formula  space group  method  magnetic moment [μB per atom]
Cu2 Ga1 In1 O4  R-3m, no. 166  r2SCAN meta-GGA  0.0
Cu1 Ge1 Li3 S4  P-42m, no. 111  rev-vdW-DF2  0.0